Calculated properties

Formula	Space group	Method	Lowest direct band-to-band transition energy minus band gap in DD-r2SCANH [eV]
trigonal PbAgTeI	P3m1	DD-r²SCANH with spin-orbit coupling	0.07